Computed values

formula, space group, system, functional, mean distance to the nearest neighbour [Å], distance between the film's outermost nuclei [Å], shortest distance between two atoms [Å]
ordered Hf0.5Zr0.5C(11-20) surface, No. 166, 8.2 Å thick, DFT (PBEsol), 2.239, 6.445, 2.174